Computed values

Ba3Zr2TiO9 in P-3m1, (01-11) surface, ending in Zr2TiO6 over Ba3O3, from the bulk band edges; HSE06 hybrid DFT; electron affinity 2.7 eV
zirconium titanate in P2/c, Zr-site Nb; r2SCAN with HSE06 band edges (remark: further charges may be stable); unpaired-electron count n_unp at a net charge of +1 0.00; unpaired-electron count n_unp at a net charge of 0 1
PtGeSe in Pca2_1, self-trapped hole (STH); r2SCAN meta-GGA (remark: no self-trapped carrier was found); trapping energy 0.00 eV
BaAg2MgV2O8 in P-3, H interstitial, host decomposition products as atomic reservoirs; r2SCAN with HSE06 band edges; defect formation energy at the valence band maximum (q = +1) -1.03 eV; defect formation energy at the valence band maximum (q = 0) 1.92 eV; defect formation energy at the valence band maximum (q = -1) 5.76 eV
barium diselenide in C2/c, Se vacancy, growth conditions most conducive to defect formation; r2SCAN+rVV10 with HSE06 band edges; defect formation energy at the valence band maximum (q = 0) 0.81 eV; defect formation energy at the valence band maximum (q = -1) 2.15 eV; defect formation energy at the valence band maximum (q = -2) 3.18 eV
hexagonal YGaO3 in P63cm, (10-10) surface, ending in O over YGaO, O and YGaO3, from the bulk band edges; r2SCAN meta-GGA; electron affinity 2.2 eV
2H-MoS2 in P63/mmc, Si on Mo's site; r2SCAN+rVV10 with HSE06 band edges; unpaired-electron count n_unp at a net charge of -1 1; unpaired-electron count n_unp at a net charge of -2 0.00
CeSi2P6 in Cmc2_1; r2SCAN meta-GGA; distance between the nearest silicon and phosphorus atoms 2.18 angstrom; smallest phosphorus–phosphorus separation d_min 2.19 angstrom; distance between the nearest cerium and phosphorus atoms 2.92 angstrom
Al0.492Pt0.508 in Fm-3m, chemically disordered alloy; r2SCAN meta-GGA; enthalpy of formation -0.8 eV/atom
CrWF6 in R-3, (11-20) surface, ending in F over F and F, from the bulk band edges; HSE06 hybrid DFT; VBM depth below vacuum 6.1 eV
Pb2Ti4O9F2 in C2/m, (010) face, Pb2Ti4O9F2-terminated, with Pb2Ti4O9F2 beneath, from the bulk band edges; HSE06 hybrid DFT; electron affinity 3.0 eV
SrTe3O8 in P42/m, C on O's site, site 8k at 0.19 0.59 0.19; HSE06 hybrid DFT; ε(+4/+2) − Ev 0.90 eV; Ec − ε(+4/+2) 2.83 eV; ε(+2/0) − Ev 2.28 eV; Ec − ε(+2/0) 1.45 eV
strontium phosphide (SrP3) in C2/m, (20-3) face, SrP5-terminated, with SrP beneath, from the bulk band edges; r2SCAN meta-GGA; electron affinity 3.4 eV
magnesium zinc sulfide (MgZn3S4) in P-43m, S-site F, growth conditions most conducive to defect formation; r2SCAN with HSE06 band edges; E_form (EF at midgap) 1.48 eV
vanadium telluride (V9Te8) in P1, (100) face, terminated by 2 Te, with V beneath; r2SCAN meta-GGA; vacuum work function 4.9 eV
FeNiRh4Al2 intermetallic in P4/mmm, (101) face, terminated by half a plane of Rh, with 2 Al beneath; r2SCAN meta-GGA; vacuum work function 4.5 eV
bixbyite In2O3 in Ia-3, Ti on In's site next to a vacancy of O; r2SCAN meta-GGA; lowest obtained energy ΔE_min at 4.78 Å defect spacing and charge +3, measured from the closest-pair configuration 0.24 eV; lowest obtained energy ΔE_min at 4.98 Å defect spacing and charge +3, measured from the closest-pair configuration 0.13 eV
TiGeO4 in Cmmm, (010) face, O-terminated, with TiGeO2 beneath, from the bulk band edges; r2SCAN meta-GGA; electron affinity 6.5 eV
Dy3Fe2Si3 in Cmcm, (010) surface, ending in 2 Dy over 2 Si; r2SCAN meta-GGA; Δz of surface Dy (positive away from the slab center) -0.14 angstrom
Ce2SiI2 in P-3m1; r2SCAN+rVV10; enthalpy of formation -1.3 eV/atom
barium strontium titanium oxide (Ba7SrTi8O24) in I4mm, neutral Ti vacancy, Ti-rich growth conditions, 8c site at fractional coordinates (0.25, 0.25, 0.88); r2SCAN meta-GGA; unrelaxed E_form 17.15 eV; change in total magnetic moment 2 μ_B
SrCa(CO3)2 in Pmc2_1, O-site F, site multiplicity 2, Wyckoff letter b, coordinates 0.5, 0.15, 0.88; r2SCAN with HSE06 band edges; ε(+1/0) − Ev 3.60 eV; Ec − ε(+1/0) 3.18 eV; ε(0/-1) − Ev 3.91 eV; Ec − ε(0/-1) 2.87 eV
iridium silicide (Ir3Si5) in P2_1/c, H interstitial, growth conditions most conducive to defect formation; r2SCAN with HSE06 band edges; defect formation energy at the valence band maximum (q = +1) 0.80 eV; defect formation energy at the valence band maximum (q = -1) 3.35 eV
LaPdSn intermetallic in P-62m, (0001) face, La3Pd-terminated, with Pd2Sn3 beneath and, on the other side, Pd2Sn3-terminated, with La3Pd beneath; r2SCAN meta-GGA; γ_avg 1.33 J m⁻²; directionally averaged mean tensile surface stress f 1.2 N/m